{"formula": "La2Ni4Ge3Sb", "sg": "P-4m2", "xc": "DFT-r2SCAN", "ε″ (interband, 0.5 eV)": 61, "ε″ (interband, 0.75 eV)": 33, "ε″ (interband, 1 eV)": 22, "ε″ (interband, 1.25 eV)": 20, "ε″ (interband, 1.5 eV)": 15, "ε″ (interband, 2 eV)": 14}
{"formula": "KAl(BH4)4", "sg": "Fddd", "xc": "DFT-r2SCAN", "mean K Bader volume [Å3]": 22.2, "mean Al Bader volume [Å3]": 4.0, "mean B Bader volume [Å3]": 3.8, "mean H Bader volume [Å3]": 10.7}
{"formula": "BiSbP", "sg": "P-1", "xc": "r2SCAN+rVV10", "resistivity–mean free path product along the worst axis [×10⁻¹⁶ Ω m²]": 91.3}
{"formula": "ThOBr", "sg": "R-3m", "xc": "r2SCAN+rVV10", "average Bader charge of Th [e]": 2.23, "average Bader charge of O [e]": -1.44, "average Bader charge of Br [e]": -0.71}
{"formula": "Cs4Hg3Cl10", "sg": "I4/mmm", "xc": "r2SCAN+rVV10 shifted to the HSE06 gap", "static refractive index n(0)": 1.91, "high-frequency dielectric constant": 3.64, "refractive index at a wavelength of 589 nm": 2.01, "static electronic birefringence": 0.002, "Δn(589 nm)": 0.012, "energy at which direct absorption first reaches 1 per micrometre [eV]": 2.51}
{"formula": "MgPdAu6", "sg": "Fmmm", "xc": "DFT-r2SCAN", "Vzz(Mg) [×10²¹ V/m²]": -0.13, "electric field gradient asymmetry η at the magnesium nucleus": 0.85, "modulus of the magnesium nuclear quadrupole coupling e²Qq/h [MHz]": 0.604, "highest Mg NQR frequency [MHz]": 0.164, "Vzz(Pd) [×10²¹ V/m²]": 4.94, "electric field gradient asymmetry η at the palladium nucleus": 0.40}
{"formula": "V3Co2Pt3", "sg": "Pmmm", "xc": "DFT-r2SCAN", "resistivity–mean free path product along the worst axis [×10⁻¹⁶ Ω m²]": 16.1}
{"formula": "Rh2PdAl8", "sg": "P-1", "xc": "DFT-r2SCAN", "Vzz(Rh) [×10²¹ V/m²]": -1.96, "electric field gradient asymmetry η at the rhodium nucleus": 0.94, "Vzz(Pd) [×10²¹ V/m²]": 2.16, "electric field gradient asymmetry η at the palladium nucleus": 0.11, "modulus of the palladium nuclear quadrupole coupling e²Qq/h [MHz]": 34.4, "highest Pd NQR frequency [MHz]": 10.3}